We ran LAK on r²SCAN geometries on an O atom (bonded to 3 In and 1 Zn; 2.50 Å from the defect) at an O vacancy with one H 2.0 Å away (charge -1; as H on metal; the missing O was bonded to 1 In, 1 Ga and 1 Zn; the metals nearest to the vacant site are Zn at 1.6 Å, Ga at 1.7 Å, In at 2.3 Å, Zn at 3.4 Å and In at 3.4 Å) in amorphous oxide with a metal composition of In:Ga:Zn = 5:1:6 (remark: such values missed their lab check; a learned potential made the glass; it may ionize in a larger cell; metals trap two of the electrons, and in HSE06 such forms are almost never as stable as charge +1) and found that its ¹⁷O quadrupolar coupling constant C_Q is -1.47 MHz.
When an O atom (bonded to 4 In; 3.61 Å from the defect) at interstitial H (charge +1; as a hydroxyl; nearest metals Ga at 2.4 Å, Ga at 2.4 Å, Ga at 2.4 Å, In at 2.8 Å and In at 2.9 Å) in amorphous indium gallium oxide with an atomic In:Ga ratio of 2:1 is calculated with DFT-r2SCAN (remark: such values missed their lab check; a learned potential made the glass; the sign means little, as η is near 1), the ¹⁷O quadrupolar coupling constant C_Q is 2.07 MHz and the quadrupolar asymmetry is 0.96.